Crystal & System & Functional & Remark & Molecular ΔE_ads (negative for binding) [eV] \\
\hline
clean (100) surface of TiN & (1-ethyl-1,4-cyclohexadiene)(ethylbenzene)ruthenium adsorbed on a full inhibitor layer of ethanol (bound by EtOH → C2H5O* + ½ H2; 6.7 per nm²), less one molecule per cell,, surface cell area 1.78 nm² & rev-vdW-DF2//r2SCAN+rVV10 & not checked against measurements; its electronic state is in doubt & -0.66 \\
clean Ru(0001) surface & (cyclopentadienyl)tris(dimethylamido)hafnium adsorbed on a full inhibitor layer of hexanethiol (bound by HexSH → C6H13S* + ½ H2; 5.7 per nm²), surface cell area 1.57 nm² & optB88-vdW//r2SCAN+rVV10 & not checked against measurements & -0.65 \\